DFT results

Al in I4/mmm, substitutional Ru atom, 6.25% Ru-doped; HISS; density of states within about 0.4 eV of the Fermi energy: 0.363 states/eV per atom
Sn5Te6 in C2/m, P replacing Te (site 1 of 2), on 1 of 18 sublattice sites; r2SCAN; density of states within about 0.4 eV of the Fermi energy: 0.476 states/eV per atom
LaNi6Si4 in P-6m2, neutral vacancy on the Si sublattice (9-fold site), calculated in a cell of 33 atoms; PBEsol; density of states within about 0.4 eV of the Fermi energy: 0.572 states/eV per atom
Y7Ga3N2 in P2/m, Hg replacing Ga (12-fold site), on 1 of 6 sublattice sites; MS-B86bl; density of states within about 0.4 eV of the Fermi energy: 0.451 states/eV per atom
Ga3BP2Sb2 in Cm; PBEsol; density of states within about 0.4 eV of the Fermi energy: 0.110 states/eV per atom
ScCoCuSn in F-43m; TPSS; density of states within about 0.4 eV of the Fermi energy: 0.723 states/eV per atom
Ti3Bi in C2, neutral Ti vacancy (8-fold site), 32-atom cell; HSE06; density of states within about 0.4 eV of the Fermi energy: 0.660 states/eV per atom
Zr6FeSn2 in P-62m, neutral interstitial Zr, calculated in a cell of 27 atoms; HSE06; density of states within about 0.4 eV of the Fermi energy: 0.669 states/eV per atom
Y2BiO2 in I4/mmm, Zr replacing Y, on 1 of 10 sublattice sites; PBEsol; density of states within about 0.4 eV of the Fermi energy: 0.135 states/eV per atom
Ti4Ni4Ge3Si5 in Pm, Mn replacing Ni (site 1 of 4), on 1 of 8 sublattice sites; r2SCAN; density of states within about 0.4 eV of the Fermi energy: 0.608 states/eV per atom
HfPd2Ag in P4/mmm, Sc replacing Hf, on 1 of 8 sublattice sites; r2SCAN; density of states within about 0.4 eV of the Fermi energy: 0.316 states/eV per atom
Zr2V3Ir in P6_3/mmc, Hf replacing Zr, 25% Hf-doped; PBEsol; density of states within about 0.4 eV of the Fermi energy: 1.034 states/eV per atom
ScHf2Pt2 in P4/mbm, Ti substituting for Sc, 1 in 6; r²SCAN+SOC; density of states within about 0.4 eV of the Fermi energy: 0.869 states/eV per atom
Sc2NiPtCu2Sn2 in P-4m2; PBEsol; density of states within about 0.4 eV of the Fermi energy: 0.377 states/eV per atom
Hf5Co2Au in I4/mcm, Cu substituting for Au, 1 in 4; r²SCAN+SOC; density of states within about 0.4 eV of the Fermi energy: 0.849 states/eV per atom
TcBr3 in Pmmn; optB88-vdW; density of states within about 0.4 eV of the Fermi energy: 0.955 states/eV per atom
Mg14GaSn in P-6m2, neutral vacancy on the Mg sublattice (next to 2 Ga and 10 Mg), calculated in a cell of 32 atoms; r²SCAN+rVV10; density of states within about 0.4 eV of the Fermi energy: 0.391 states/eV per atom
LaRhSi in P2_13; r2SCAN; density of states within about 0.4 eV of the Fermi energy: 0.408 states/eV per atom
Ni2Cu13 in P-1; HSE06; density of states within about 0.4 eV of the Fermi energy: 0.270 states/eV per atom
NiBiSe in P2_13; PBEsol; density of states within about 0.4 eV of the Fermi energy: 0.492 states/eV per atom
TaNbMnB4 in Imm2; PBEsol; density of states within about 0.4 eV of the Fermi energy: 0.331 states/eV per atom; spin polarisation near the Fermi level: 0.36 %; largest atomic spin magnetic moment: 1.999 μB
Ba2AuS3 in C2/m, As substituting for Au, 1 in 5; PBEsol; density of states within about 0.4 eV of the Fermi energy: 0.103 states/eV per atom
TaPd2 in Immm, Hf substituting for Ta, 1 in 9; r2SCAN; density of states within about 0.4 eV of the Fermi energy: 0.554 states/eV per atom
TiAl3-type Pd3In, Pb replacing In, on 1 of 8 sublattice sites; PBEsol; density of states within about 0.4 eV of the Fermi energy: 0.544 states/eV per atom
Ca4SnP in P4/mmm, Ga replacing Sn, on 1 of 4 sublattice sites; r2SCAN; density of states within about 0.4 eV of the Fermi energy: 0.344 states/eV per atom
Sn4GeSi7 in P1; r²SCAN+SOC (remark: doubtful: the average over energy may be far from the value at the Fermi level itself, and can even change the other way); density of states within about 0.4 eV of the Fermi energy: 0.064 states/eV per atom
Hf2V2C3 in C2/m; AM05; density of states within about 0.4 eV of the Fermi energy: 0.421 states/eV per atom
Cu5Hg2Al in Fmmm; r²SCAN+D3(BJ)+SOC; density of states within about 0.4 eV of the Fermi energy: 0.238 states/eV per atom
Pt7Cu5 in Pmm2, Co replacing Pt (site 5 of 5), 7.14% Co-doped; r2SCAN; density of states within about 0.4 eV of the Fermi energy: 0.638 states/eV per atom; spin polarisation near the Fermi level: -8.92 %; net spin magnetization integrated over the cell: 2.76 μB; largest atomic spin magnetic moment: 2.236 μB
Y4SiSeS2 in P2/m, neutral vacancy on the S sublattice (site 2 of 2), calculated in a cell of 32 atoms; r²SCAN-L; density of states within about 0.4 eV of the Fermi energy: 0.358 states/eV per atom
T′-La2CuO4 in I4/mmm; HSE06; density of states within about 0.4 eV of the Fermi energy: 0.088 states/eV per atom
SrMn2Si2 in Fmmm; PBEsol; density of states within about 0.4 eV of the Fermi energy: 0.644 states/eV per atom; spin polarisation near the Fermi level: -31.94 %; isotropic shear modulus μ (Hill approximation): 60.10 GPa; Young's modulus (Voigt–Reuss–Hill average): 144.1 GPa; largest atomic spin magnetic moment: 1.946 μB; Hill-averaged Poisson ratio: 0.199